Task: estimate the DFT-r2SCAN result for Ni substituting for Hf (4-fold site) in Hf3Si2 (space group P4/mbm) (1 in 18).
Answer: lattice constant a 6.930 Å, lattice constant c 3.671 Å, mean distance from the doped site to its 4 nearest neighbours 2.721 Å and change in volume per atom -1.712 %